| crystal | symmetry | theory | result |
|---|---|---|---|
| InLa12Si6 | Im-3 | r2SCAN meta-GGA | In 5p electron count per atom (filled states) 2.6; normalized first moment of the occupied In 5p projected density of states about EF -0.94 eV; Si 3p electron count per atom (filled states) 2.8; normalized first moment of the occupied Si 3p projected density of states about EF -2.26 eV |
| RbPaF6 | Cmme | r²SCAN+rVV10 | band gap pressure coefficient -33.1 meV/GPa; calculated change in band gap per unit volumetric strain 0.35 eV; calculated hydrostatic deformation potential of the lowest direct gap (dE/d ln V) 0.33 eV; inverse volume compressibility 10.6 GPa |
| InYLa2 | I4/mmm | r2SCAN meta-GGA | CIE L* 83; a* (CIELAB colour) 0.00; CIELAB b* 0.00; chroma C* 1 |
| PtIrTi2 | P4/mmm | r2SCAN meta-GGA | magnitude of the Ti spin magnetic moment with spin-orbit coupling 0.36 Bohr magnetons |